Simulation summary

r2SCAN+U gives CuMg2V2O8 (P-1, no. 2) a largest atom-resolved magnetic moment of 0.69 Bohr magnetons, a saturation magnetic polarisation Js of 0.00 T and a lowest energy among non-FM spin configurations, referenced to FM of -5.3 meV per magnetic atom.